Simulation summary

DFT (PBEsol) gives a neutral C interstitial in NbMo2CN2 (space group P-6m2) (24-atom cell) a density of states within about 0.4 eV of the Fermi level of 0.288 states/eV per atom.
r2SCAN meta-GGA predicts that a neutral cadmium-on-tellurium antisite defect in ordered Mg0.5Cd0.5Se0.75Te0.25 (space group Pmm2, orthorhombic) (32-atom supercell, referenced to the pure elements) has a defect formation energy of 3.24 eV.
LDA (VWN) predicts that a (100)-cut slab of NiPd (thickness ≈ 13 Å, indexed as {111} in the underlying cubic cell) has a net moment of 0.54 μB per atom.
DFT-LDA predicts that a (110) slab of AgNaCl2 (space group P4/mmm, tetragonal) (t_film = 8.3 Å) has an ionization potential of 5.28 eV.
r2SCAN+rVV10 gives a 2D sheet of WSSe (space group R3m, rhombohedral) (N = 2 layers) (remark: doubtful) an electron affinity of 4.60 eV.
DFT (PBEsol) gives a (11-20) slab of WC-type niobium(III) nitride (space group P-6m2, hexagonal) (t_film = 7.4 Å) a density of states within about 0.2 eV of the Fermi level of 0.568 states/eV per atom.
PBE+D3 predicts that a (001) slab of rock salt barium monoselenide (space group Fm-3m, cubic) (t_film = 10.0 Å) has an electron affinity of 2.22 eV. Measurements on BaSe (cubic, Fm-3m) find an electron affinity of 0.95 eV (298 K).
DFT (PBEsol) predicts that germanium incorporated on the indium sublattice in indium mononitride (sublattice concentration 1/18) has a substitution energy of -0.33 eV.
DFT (PBE) predicts that a neutral arsenic-on-aluminum antisite defect in CuPt-ordered Al0.5Ga0.5As (periodic cell with 28 atoms) has a mean outward shift of the defect site's first shell of neighbours of 0.139 Å and a largest shift of a host atom of 0.153 Å.
DFT (PBE) gives ZrTa2C3 (space group Immm) a volume of 11.7 Å³ per atom.
DFT (PBE) predicts that ordered Ge0.5Si0.5O2 (space group P21, monoclinic) has a lattice constant a of 5.079 Å, a lattice constant b of 5.116 Å and a lattice constant c of 7.144 Å.
DFT (PBEsol) predicts that Sb substituting for S in rock-salt CdS (space group Fm-3m) (1 in 16) (remark: doubtful: the moment doesn't fit the electron count, so bands are partly filled on this k-mesh) has a theoretical gap between filled and empty levels of 0.000 eV.